Y<sub>4</sub>Ge<sub>7</sub> (space group P2<sub>1</sub>), indium substituting for germanium (site 2 of 7), on 1 of 28 sublattice sites by r²SCAN+D3(BJ)+SOC (remark: doubtful: it includes the strain energy of another functional's geometry) => substitution energy 0.6 eV